Simulation summary

monoclinic HfO2 (P21/c), S on O's site next to S on O's site, charge +1, spin 1/2, on the O site with 3 Hf at a mean 2.08 Å and the O site with 3 Hf at a mean 2.08 Å, about C1 symmetry, nucleus: O with 3 Hf at 2.08 to 2.12 Å, 2.6 Å from the atom with the most spin by HSE (remark: this charge is never the stable one) → principal ¹⁷O hyperfine value (smallest in size) -8.87 MHz, principal ¹⁷O hyperfine value (middle in size) -8.92 MHz, principal ¹⁷O hyperfine value (largest in size) -28.5 MHz, core-polarization part of the isotropic ¹⁷O hyperfine coupling 5.31 MHz
sapphire (aluminum(III) oxide), beryllium substitutional on aluminum (BeAl), charge 0, spin 1/2, about C1 symmetry, nucleus: O with 4 Al at 1.87 to 2.03 Å, 2.46 Å from the atom with the most spin by HSE → principal ¹⁷O hyperfine value (smallest in size) 2.73 MHz, principal ¹⁷O hyperfine value (middle in size) 2.84 MHz, principal ¹⁷O hyperfine value (largest in size) -65.7 MHz, core-polarization part of the isotropic ¹⁷O hyperfine coupling 18.9 MHz